HfAs [Cmcm, orthorhombic]
functional: r²SCAN
cell volume per atom: 19.4 Å³ per atom

spinel CdAl₂O₄ [Fd-3m, cubic]
functional: HSE06
cell volume per atom: 10.5 Å³ per atom

Ni₄AgPdSn₈ [C2/m, monoclinic]
functional: MACE-MPA-0 (machine-learned potential)
cell volume per atom: 20.2 Å³ per atom

FeCo2Pt5Ni2 [P4/mmm]
functional: r²SCAN
cell volume per atom: 13.4 Å³ per atom